Computed values

Compound  System  Functional  Remark  Result
a-Zr₃₃.₃₃O₆₆.₆₇ (at.%)  substitutional cadmium impurity at the zirconium site (Cd_Zr), mean over sites  HSE06  this method missed its lab check; a learned potential made the glass  vertical trap level above the valence band edge for q = -1 → -2 2.91 eV; unrelaxed charge transition level, energy below E_CBM, -1 → -2 in the -1 geometry 2.30 eV; vertical trap level above the valence band edge for q = -2 → -1 0.22 eV; unrelaxed charge transition level, energy below E_CBM, -2 → -1 in the -2 geometry 4.98 eV
a-Si₄₂.₈₆N₅₇.₁₄ (at.%)  electrons trapped by the film itself, mean over sites  HSE06  this method missed its lab check in oxides; a learned potential made the glass; often inside a band  vertical trap level above the valence band edge for q = -1 → -2 4.41 eV; unrelaxed charge transition level, energy below E_CBM, -1 → -2 in the -1 geometry -0.18 eV
a-Hf₃₃.₃₃O₆₆.₆₇ (at.%)  substitutional rhenium impurity at the hafnium site (Re_Hf), mean over sites  HSE06  this method missed its lab check; a learned potential made the glass  vertical trap level above the valence band edge for q = +3 → +2 2.33 eV; unrelaxed charge transition level, energy below E_CBM, +3 → +2 in the +3 geometry 3.29 eV; vertical trap level above the valence band edge for q = +2 → +3 0.34 eV; unrelaxed charge transition level, energy below E_CBM, +2 → +3 in the +2 geometry 5.27 eV; vertical trap level above the valence band edge for q = +2 → +1 2.96 eV; unrelaxed charge transition level, energy below E_CBM, +2 → +1 in the +2 geometry 2.66 eV